First-principles data

Q: What does PBEsol give for cubic PbSrFeBiO6 (F-43m, #216) (in the BaSrFeBiO6 lattice)?
A: The average nearest-neighbour interatomic distance is 2.111 Å and the Pb-site bond length averaged over the 12 nearest neighbours is 2.900 Å.